DFT results

compound & space group & case & theory & 50% quantile of the κ$_{L}$-weighted phonon frequency distribution for a 100 nm grain size [1/cm] & 90% quantile of the κ$_{L}$-weighted phonon frequency distribution for a 100 nm grain size [1/cm] \\
\hline
IrPSe & Pca21 & at 600 K & r²SCAN & 99 & 156 \\